Calculated properties

DFT-r2SCAN gives trigonal Al₂Si₂O₇ [P3̄1m] a density of 3.00 g/cm^3 and a cohesion energy of 6.44 eV atom⁻¹. Experimentally, Al2Si2O7 (metakaolinite) has a density of 2.6 g/cm³ (298 K). DFT-r2SCAN predicts that orthorhombic KBC₇ [Pmmm] has a density of 1.88 g/cm^3, an E_hull (compound itself excluded from the hull) of 11 meV/atom, a cohesion energy of 6.83 eV atom⁻¹ and a D(E_F) of 0.00 per eV per atom. DFT-PBEsol predicts that hexagonal Li₂HfN₂ [P6₃/mmc] has a density of 7.47 g/cm^3 and an E_hull (compound itself excluded from the hull) of 171 meV/atom. DFT-r2SCAN predicts that cubic Mg₂NiRh [Fm3̄m] has a density of 6.15 g/cm^3, an E_hull (compound itself excluded from the hull) of 21 meV/atom, a cohesion energy of 3.70 eV atom⁻¹ and a D(E_F) of 0.43 per eV per atom. DFT-r2SCAN predicts that Al39HfN40 [Cm] has a density of 3.53 g/cm^3, an E_hull (compound itself excluded from the hull) of 42 meV/atom and a cohesion energy of 5.82 eV atom⁻¹. DFT-r2SCAN predicts that Li18CaMg2Hf6Zr6N24 [P-3m1] has a density of 6.07 g/cm^3, an E_hull (compound itself excluded from the hull) of 6 meV/atom and a cohesion energy of 5.29 eV atom⁻¹. DFT-r2SCAN predicts that CrFeSn4 [I422] has a density of 8.01 g/cm^3, an E_hull (compound itself excluded from the hull) of 130 meV/atom, a cohesion energy of 3.40 eV atom⁻¹ and a D(E_F) of 0.47 per eV per atom. DFT-r2SCAN gives hexagonal strontium monoxide [P6₃/mmc] a density of 5.00 g/cm^3, an E_hull (compound itself excluded from the hull) of 40 meV/atom and a cohesion energy of 5.25 eV atom⁻¹. As measured, SrO (Fm-3m) has a cohesive energy of 5.19 eV per atom. As measured, SrO (rock salt, Fm-3m) has a density of 4.99 g/cm³ (300 K, X-ray density). DFT-r2SCAN gives Si7O4N6 [Cmc21] a density of 2.72 g/cm^3 and a cohesion energy of 6.09 eV atom⁻¹. DFT-r2SCAN gives Y2(CN2)3 [C2/m] a density of 3.53 g/cm^3, an E_hull (compound itself excluded from the hull) of -217 meV/atom and a cohesion energy of 6.37 eV atom⁻¹. DFT-r2SCAN predicts that trigonal CoNiGa₃ [P3m1] has a density of 8.06 g/cm^3, an E_hull (compound itself excluded from the hull) of 15 meV/atom, a cohesion energy of 3.88 eV atom⁻¹ and a D(E_F) of 0.49 per eV per atom. DFT-HSE06 gives triclinic AuGe₇V₁₆O₄₈ [P1] a density of 5.17 g/cm^3 and an E_hull (compound itself excluded from the hull) of 82 meV/atom. DFT-r2SCAN predicts that orthorhombic Cr₄GaB₄ [Pmmm] has a density of 6.42 g/cm^3, an E_hull (compound itself excluded from the hull) of 61 meV/atom, a cohesion energy of 4.93 eV atom⁻¹ and a D(E_F) of 0.53 per eV per atom. DFT-r2SCAN gives Cu17AlP9 [I-4m2] a density of 6.19 g/cm^3, an E_hull (compound itself excluded from the hull) of 57 meV/atom, a cohesion energy of 3.82 eV atom⁻¹ and a D(E_F) of 0.38 per eV per atom. DFT-r2SCAN predicts that tetragonal CsSrRu₂Rh₂Ge₂As₂ [P4̄m2] has a density of 7.02 g/cm^3, an E_hull (compound itself excluded from the hull) of 11 meV/atom, a cohesion energy of 4.63 eV atom⁻¹ and a D(E_F) of 0.35 per eV per atom. r2SCAN+D4 gives triclinic V₂W₂O₁₁ [P1̄] a density of 5.58 g/cm^3 and an E_hull (compound itself excluded from the hull) of 16 meV/atom.